Q: What does rev-vdW-DF2 give for the reaction NiH(tmeda)Cl* + H* → Ni(tmeda)Cl* + H2* on Al-terminated NiAl(100) (tmeda: tetramethylethylenediamine) (remark: the saddle has no imaginary mode on a rigid slab)?
A: The length of the breaking Ni-H bond in the transition state is 2.83 Å, the H–H distance at the transition state (forming bond) is 0.85 Å, the transition-state net Bader charge of the adsorbate is -2.21 e and the ZPE difference between transition state and initial state is -0.06 eV.